Calculated properties

r2SCAN+rVV10 run on ZrO2 with the monoclinic P21/c structure and dual cation substitution by In (3.12%) and Ta (3.12%), cell and ions relaxed to zero stress, single Zr30InTaO64 SQS cell finished: β = 99.1 °, V/N_cation = 34.95 Å^3
r2SCAN+rVV10 run on monoclinic Hf0.5Zr0.5O2 (P21/c), Hf16Zr16O64 SQS supercell, one configuration, matched to the polar phase's (001) plane at -3% biaxial strain, own lowest-energy orientation finished: β = 97.6 °, V/N_cation = 33.26 Å^3, average biaxial film stress σf (compressive negative) = -14.7 GPa
r2SCAN+rVV10 run on monoclinic (P21/c) HfO2 with Y on 12.5% of the cation sites, Ce on 6.25% of the cation sites and compensating vacancies on 3.12% of the O sites, stress-free, one quasi-random Hf26Y4Ce2O62 cell finished: β = 98.7 °, V/N_cation = 35.60 Å^3
r2SCAN+rVV10 run on La,Si-codoped m-Hf0.5Zr0.5O2 (P21/c), 6.25% La and 3.12% Si per cation site, compensating V_O on 1.56% of O sites, cell and ions relaxed to zero stress, single Zr15Hf14La2SiO63 SQS cell finished: β = 98.7 °, V/N_cation = 35.48 Å^3